First-principles data

At the PBEsol ΔSCF on r2SCAN+rVV10 geometries level, a surface O atom (bonded to 3 Hf, and to Sn of the adsorbate; 1.1 Å below the adsorbate-free surface's top heavy atom) beside reacted Sn(NMe2)4 (turned into C8H25N4Sn (with H from the slab, on Hf and O)) on OH-terminated m-HfO2(-111) (terminal OH: 2.3 nm⁻², bridging OH: 2.3 nm⁻²) (adsorbed at a surface density of 0.76 × 10¹⁴ per cm²) (remark: its lab check passed, but had no case like this; other products may be lower) shows an O 1s binding energy (referenced to the vacuum level of the adsorbate-free surface, calibrated to one measured line) of 535.36 eV and a binding energy offset of the oxygen 1s photoemission peak from the substrate's own peak of 0.01 eV.

According to transition-state theory on optB88-vdW//r2SCAN+rVV10, the reaction [C5H13O2Si]* + Ru(tmm)(CO)3 → [C5H13O2Si]Ru(tmm)(CO)2* + CO (Ru(tmm)(CO)3 = tricarbonyl(trimethylenemethane)ruthenium) at a full inhibitor layer of trimethoxy(propyl)silane (bound by Si(nPr)(OMe)3 → SiC5H13O2* + CH2O* + ½ H2; 2.0 per nm²) on Mo (110), bare (1.54 nm² slab cell, gas phase at 10 Pa) (remark: not checked against measurements; from a constrained structure, not a true saddle; the final products' energy is unknown; with estimated vibrations) has a lg(r_net / s⁻¹) per site, competing pathways excluded, T = 150 °C of -16.2, a lg(r_net / s⁻¹) per site, competing pathways excluded, T = 250 °C of -13.7 and a lg(r_net / s⁻¹) per site, competing pathways excluded, T = 350 °C of -11.9.

At the LAK with a full core hole on r2SCAN geometries level, an O atom (neighbours Ga at 1.82 Å (which has 4 O), In at 2.08 Å (5 O), In at 2.18 Å (5 O)) in low-density non-crystalline InGaZnO4 (mass density 4.75 g/cm³) (defect-free, melt-quenched sample 1, broadened by 1 eV, energy scale aligned to the experimental peak of ZnO) (remark: such values missed their lab check; a learned potential made the glass) shows an O K-edge XANES onset energy at σ = 0.25 Mb of 531.38 eV, an O K-edge absorption centroid position in the 528–548 eV window of 538.52 eV, an energy of the 1st of 4 peaks in the oxygen K-edge X-ray absorption spectrum of 532.7 eV, an energy of the 2nd of 4 maxima in the oxygen K-edge X-ray absorption spectrum of 534.6 eV, a photon energy at the 3rd of 4 O K-edge absorption maxima of 538.5 eV and a location of the 4th of 4 maxima in the O K-edge absorption cross-section of 542.7 eV.

At the r²SCAN level, an O atom (bonded to 1 In and 3 Zn; 2.53 Å from the defect) (the higher in coupling of 2 such) at interstitial H (charge -1; as H on metal; nearest metals In at 1.9 Å, Zn at 1.9 Å, Zn at 2.4 Å, In at 2.5 Å and Ga at 3.2 Å) in amorphous 5:1:6 indium-gallium-zinc oxide (remark: such values missed their lab check; a learned potential made the glass; usually not the lowest form at this charge) shows a C_Q(¹⁷O) of 1.21 MHz and a quadrupole asymmetry parameter η of 0.73.

According to rev-vdW-DF2, ZrI3 (P63/mcm) (remark: has imaginary modes; on a k-mesh that can miss the band edges) has a computed band gap of 0.13 eV.

At the ωB97M-V//r2SCAN+rVV10 level, H2O2 on clean anatase TiO2(101) (coverage 0.86 × 10¹⁴ cm⁻², molecular state) shows a ΔE_ads (negative means binding) of -1.02 eV.

At the HSE06-D3(BJ)//r2SCAN+rVV10 level, MoCl5 adsorbed on a full inhibitor layer of 2,2,6,6-tetramethyl-3,5-heptanedione (enol) (bound by Hthd + OH* → C11H19O2* + H2O; 1.4 per nm²) on amorphous SiO2 with 4.1 OH per nm² (1.45 nm² cell) (remark: not checked against measurements; one patch of a glass that a learned potential made; the reference layer relaxed to a lower form; the slab has a lower form) shows a molecular E_ads, negative for exothermic adsorption of -0.81 eV.

According to optB88-vdW//rev-vdW-DF2, CNC(CH3)NC(ads) on Co(0001) (remark: the same calculation in rev-vdW-DF2 missed its lab check) has a formation energy (gas-phase references: CH4, NH3, H2) of 5.12 eV.